First-principles data

Within HSE06, USiS (P4/nmm) is found to have a largest spin moment on one atom of 1.804 μB.
Within r²SCAN, Co₆SiGe₂ (P6̄2m) is found to have a lattice constant a of 6.600 Å and a lattice constant c of 2.710 Å.
Within r²SCAN, LaScPtNiZn4 (Amm2) is found to have a density of 8.132 g/cm³, a mean distance to the nearest neighbour of 2.540 Å, a lattice constant a of 7.556 Å, a lattice constant b of 3.932 Å, a lattice constant c of 9.611 Å and a mean distance from La to its nearest neighbour of 2.723 Å.
A (100)-oriented film of Ba₂CdB₂O₆ (around 8 Å in thickness) was studied in HSE12s, where its computed band gap equals 4.35 eV.
The (111) surface of PdZn3 (Pm-3m) (6.6 Å film) was studied in PBEsol (remark: doubtful), where its density of states within about 0.2 eV of the Fermi level equals 0.431 states/eV per atom.
Within r²SCAN+SOC, La₄ZnAl₂(101̄1) (R3̄m) (13.4 Å thick) is found to have a surface energy of 0.95 J/m².
MgZn₂Se₃ (I4̄m2) was studied in PBEsol, where its hole mass (harmonic mean over directions) equals 0.302 m_e, its shear modulus (Hill average) equals 22.36 GPa, its Young's modulus (Hill average) equals 59.49 GPa, its elastic constant C11 equals 96.74 GPa and its elastic constant C12 equals 29.04 GPa.
Rb₂Cd₂OSe₂(010) (C2/m) (6.4 Å thick) was studied in PBEsol, where its electron affinity equals 3.00 eV.